Simulation summary

Compound, Space group, Case, Functional, Remark, Result
Sb4S3Se3, No. 11, "V_Sb[0] center (next to 3 S and 3 Se), 40-atom simulation cell, with respect to the elemental phases", rev-vdW-DF2, -, defect formation enthalpy ΔH_f 2.81 eV
BeCdSe2, Pna21, "(100) surface, 10.1 Å film", TASK, -, ionisation energy 6.09 eV
Ga6P5As, No. 157, "(10-10) slab, film thickness 11.6 Å", GGA-PBEsol, -, calculated energy gap 1.35 eV
HgZn2Te3, Pm, "Ga substituting for Zn (site 4 of 4), 1 in 8", r²SCAN, -, unit cell dimension a 7.746 Å; length of lattice vector b 4.445 Å; c 10.88 Å; average distance from the impurity site to the 4 nearest atoms 2.751 Å; relative change in mean atomic volume 1.591 %
LaTaN2O, No. 26, "O_i[0] center, 40 atoms/cell", GGA-PBEsol, -, maximum host-atom displacement 0.432 Å
La2MnRh4Ge3, P-4m2, "neutral Rh vacancy (site 3 of 3), 30-atom cell, from the pure elements", r²SCAN, not the ground state, defect formation enthalpy ΔH_f 1.52 eV
TiAl2, No. 59, "(100) slab, film thickness 4.6 Å", r²SCAN, -, avg. NN distance r_NN 2.738 Å; distance between the top and bottom atomic planes of the slab 2.944 Å; minimum distance between any two atoms 2.715 Å
BaPt4Pd8, C2/m, "neutral Pd vacancy (10-fold site), 26-atom cell, from the pure elements", r²SCAN, -, defect formation enthalpy ΔH_f 1.02 eV